Calculated properties

formula; symmetry; theory; remark; formation energy from the elements [eV atom⁻¹]
Hf2Nb2VC5; R3m; PBEsol; -; -0.7
PdZnPb8; C222; PET-OMAD-S (machine-learned potential); -; 0.0
Li2VOF5; P3_1; PBE+U; -; -3.0
Hf5ZrN6; P2/m; PBEsol; -; -2.0
Sr2HfZrO6; P4/mmm; vdW-DF-cx; doubtful: it includes the strain energy of another functional's geometry; -3.7
Y2PCl3; P4/mmm; PBEsol; -; -1.8
ScGeSbTe4; R3m; r2SCAN+rVV10; -; -0.6
Cs2Rb2Cr2O5; C2/c; PBE+U; -; -1.8